First-principles data

Formula; Space group; System; Functional; Remark; Density of states within about 0.4 eV of the Fermi level [states/eV per atom]
Ge₁₃SiSn₂; Cm; neutral Snᵢ, 32-atom supercell; HSEsol; doubtful: a label or description may not fit the structure that was computed; 0.062